- monoclinic C6H4BrClO (P21/c): r²SCAN+rVV10 electron band mass 4.10 m₀
- galena (lead sulphide) (Fm-3m): HSE06 + spin-orbit coupling electron band mass 0.11 m₀ [measured: electron mass 0.16 m_e (halite, density-of-states)]
- monoclinic FrHgF4 (C2/c): DFT (r2SCAN) electron band mass 5.30 m₀
- CaPbTi2O6 (Amm2): DFT (r2SCAN) electron band mass 1.10 m₀
- Cs2Ag2MnCl6 (C2/m): r²SCAN+U+rVV10 electron band mass 0.43 m₀
- orthorhombic Ca3LaP2N (Immm): DFT (r2SCAN) electron band mass 0.38 m₀
- triclinic Ca2Te3O8 (P-1): DFT (r2SCAN) electron band mass 1.90 m₀
- rhombohedral ThHSI (R3m): r²SCAN+rVV10 electron band mass 1.80 m₀